transition-state theory on r²SCAN+rVV10 predicts that one Kr atom in fluorinated silicate glass (SiOF) containing 7 at.% F (Si$_{36}$F$_8$O$_{68}$ cell) (at the bottleneck of one simulation cell, within a ring of 11 Si and 11 O, centered 2.11 Å from the nearest atom of the unperturbed glass, shortest contact Kr···O 2.88 Å) (remark: not checked against measurements; the glass is a bond-switching model; may hold only below about 10^5 Pa; uncertain by an order of magnitude or more; a real film may be far more permeable) has a decadic logarithm of the gas permeability coefficient in mol·m⁻¹·s⁻¹·Pa⁻¹ for that cell at infinite dilution and 25 °C of -30.1.

transition-state theory on r²SCAN+rVV10 predicts that one H2 molecule in a-ZrO$_2$ (remark: not checked against measurements; a learned potential made the glass; for the intact gas, which may also react with the glass; uncertain by an order of magnitude or more; a real film may be far more permeable; in some cells the gas reacts beyond the saddle, or a lower path may be missing) has a median log10 gas permeability over 5 cells (mol·m⁻¹·s⁻¹·Pa⁻¹, dilute limit, 25 °C) of -50.1, a median log10 gas permeability over 5 cells (mol·m⁻¹·s⁻¹·Pa⁻¹, dilute limit, 200 °C) of -36.7 and a median log10 gas permeability over 5 cells (mol·m⁻¹·s⁻¹·Pa⁻¹, dilute limit, 400 °C) of -29.9.

transition-state theory on r²SCAN+rVV10 predicts that one H2 molecule in amorphous SiBCN with 8 at.% H (Si$_{28}$B$_{24}$N$_{54}$C$_8$H$_{10}$ model) (at one cell's bottleneck, in a ring of 3 Si, 4 B, 1 C and 6 N atoms, centred 1.54 Å from the nearest atom of the undisturbed glass, closest contact H to H 1.79 Å) (remark: not checked against measurements; the glass is a bond-switching model; for the intact gas, which may also react with the glass; uncertain by an order of magnitude or more; a real film may be far more permeable) has a decadic logarithm of the gas permeability coefficient in mol·m⁻¹·s⁻¹·Pa⁻¹ for that cell at infinite dilution and 25 °C of -25.3, a decadic logarithm of the gas permeability coefficient in mol·m⁻¹·s⁻¹·Pa⁻¹ for that cell at infinite dilution and 200 °C of -20.9 and a decadic logarithm of the gas permeability coefficient in mol·m⁻¹·s⁻¹·Pa⁻¹ for that cell at infinite dilution and 400 °C of -18.6.

transition-state theory on rev-vdW-DF2 on r²SCAN+rVV10 geometries gives one CO2 molecule in amorphous Si$_{36}$O$_{75}$H$_6$ cell representing SiO$_2$ with one OH per six silicon atoms (remark: not checked against measurements; the glass is a bond-switching model; uncertain by an order of magnitude or more; a real film may be far more permeable; in some cells a lower path may be missing) a median log10 gas permeability over 5 cells (mol·m⁻¹·s⁻¹·Pa⁻¹, dilute limit, 200 °C) of -21.8 and a median log10 gas permeability over 5 cells (mol·m⁻¹·s⁻¹·Pa⁻¹, dilute limit, 400 °C) of -19.8.

transition-state theory on r²SCAN+rVV10 predicts that one H2 molecule in phosphosilicate glass with one P to eight Si (modelled as Si32P4O74) (at one cell's bottleneck, in a ring of 6 Si and 6 O atoms, centred 2.15 Å from the nearest atom of the undisturbed glass, closest contact H to O 2.25 Å) (remark: not checked against measurements; the glass is a bond-switching model; uncertain by an order of magnitude or more; a real film may be far more permeable) has a decadic logarithm of the gas permeability coefficient in mol·m⁻¹·s⁻¹·Pa⁻¹ for that cell at infinite dilution and 25 °C of -22.3, a decadic logarithm of the gas permeability coefficient in mol·m⁻¹·s⁻¹·Pa⁻¹ for that cell at infinite dilution and 200 °C of -19.0, a decadic logarithm of the gas permeability coefficient in mol·m⁻¹·s⁻¹·Pa⁻¹ for that cell at infinite dilution and 400 °C of -17.4 and a decadic logarithm of the gas permeability coefficient in mol·m⁻¹·s⁻¹·Pa⁻¹ for that cell at infinite dilution and 900 °C of -15.5.

transition-state theory on r²SCAN+rVV10 gives one HF molecule in hybrid organosilica glass (SiCOH) with CH$_2$ substituted for one in four bridging oxygens (simulation cell Si$_{32}$C$_{16}$O$_{48}$H$_{32}$) (single-cell bottleneck in a ring containing 7 silicon, 1 carbon and 6 oxygen atoms, center-to-nearest-atom distance 2 Å in the pristine glass, closest approach 1.45 Å between H and O) (remark: not checked against measurements; the glass is a bond-switching model; may hold only below about 10^2 Pa; uncertain by an order of magnitude or more; a real film may be far more permeable) a decadic logarithm of the gas permeability coefficient in mol·m⁻¹·s⁻¹·Pa⁻¹ for that cell at infinite dilution and 25 °C of -19.5.

transition-state theory on r²SCAN+rVV10 gives one Kr atom in amorphous SiOCN with 11 at.% H (Si$_{40}$O$_{40}$N$_{18}$C$_{10}$H$_{14}$ model) (remark: not checked against measurements; the glass is a bond-switching model; may hold only below about 10^4 Pa; uncertain by an order of magnitude or more; a real film may be far more permeable) a median log10 gas permeability over 5 cells (mol·m⁻¹·s⁻¹·Pa⁻¹, dilute limit, 25 °C) of -40.5.

transition-state theory on r²SCAN+rVV10 predicts that one CH4 molecule in a-SiO$_2$ (at the bottleneck of one simulation cell, within a ring of 9 Si and 9 O, centered 2.59 Å from the nearest atom of the unperturbed glass, shortest contact H···O 2.31 Å) (remark: not checked against measurements; a learned potential made the glass; uncertain by an order of magnitude or more; a real film may be far more permeable) has a decadic logarithm of the gas permeability coefficient in mol·m⁻¹·s⁻¹·Pa⁻¹ for that cell at infinite dilution and 25 °C of -19.7, a decadic logarithm of the gas permeability coefficient in mol·m⁻¹·s⁻¹·Pa⁻¹ for that cell at infinite dilution and 200 °C of -17.8, a decadic logarithm of the gas permeability coefficient in mol·m⁻¹·s⁻¹·Pa⁻¹ for that cell at infinite dilution and 400 °C of -16.8 and a decadic logarithm of the gas permeability coefficient in mol·m⁻¹·s⁻¹·Pa⁻¹ for that cell at infinite dilution and 900 °C of -15.7.

transition-state theory on rev-vdW-DF2 on r²SCAN+rVV10 geometries gives one H2O molecule in methylated silica glass (SiCOH) with three Si atoms for every two methyl groups (simulation cell Si$_{27}$C$_{18}$O$_{45}$H$_{54}$) (remark: not checked against measurements; the glass is a bond-switching model; uncertain by an order of magnitude or more; a real film may be far more permeable; in some cells a lower path may be missing, or the top is approximate, as no saddle converged) a median log10 gas permeability over 5 cells (mol·m⁻¹·s⁻¹·Pa⁻¹, dilute limit, 200 °C) of -14.8 and a median log10 gas permeability over 5 cells (mol·m⁻¹·s⁻¹·Pa⁻¹, dilute limit, 400 °C) of -14.6.

transition-state theory on r²SCAN+rVV10 predicts that one Kr atom in amorphous silicon oxycarbide with 9% C and no H (modelled as Si42C10O64) (at one cell's bottleneck, in a ring of 10 Si, 1 C and 9 O atoms, centred 2.31 Å from the nearest atom of the undisturbed glass, closest contact Kr to O 2.62 Å) (remark: not checked against measurements; the glass is a bond-switching model; may hold only below about 10^4 Pa; uncertain by an order of magnitude or more; a real film may be far more permeable) has a decadic logarithm of the gas permeability coefficient in mol·m⁻¹·s⁻¹·Pa⁻¹ for that cell at infinite dilution and 25 °C of -37.7.

transition-state theory on r²SCAN+rVV10 gives one H2O molecule in non-crystalline SiCN hydrogenated to 21 at.% H (cell formula Si$_{46}$N$_{32}$C$_{26}$H$_{28}$) (bottleneck of one simulation box, ring composition Si4C3N1, nearest atom of the unperturbed glass 1.4 Å from the center, minimum guest–host separation r(H···C) = 1.51 Å) (remark: not checked against measurements; the glass is a bond-switching model; for the intact gas, which may also react with the glass; a lower path may be missing; uncertain by an order of magnitude or more; a real film may be far more permeable) a decadic logarithm of the gas permeability coefficient in mol·m⁻¹·s⁻¹·Pa⁻¹ for that cell at infinite dilution and 200 °C of -74.2 and a decadic logarithm of the gas permeability coefficient in mol·m⁻¹·s⁻¹·Pa⁻¹ for that cell at infinite dilution and 400 °C of -57.2.

transition-state theory on r²SCAN on r²SCAN+rVV10 geometries predicts that one HCl molecule in BPSG with an atomic ratio B:P:Si = 3:2:14 (modeled as Si$_{28}$B$_6$P$_4$O$_{75}$) (remark: not checked against measurements; the glass is a bond-switching model; may hold only below about 10^4 Pa; for the intact gas, which may also react with the glass; uncertain by an order of magnitude or more; a real film may be far more permeable; in some cells the gas reacts beyond the saddle, or the top is approximate, as no saddle converged) has a median log10 gas permeability over 5 cells (mol·m⁻¹·s⁻¹·Pa⁻¹, dilute limit, 25 °C) of -37.2.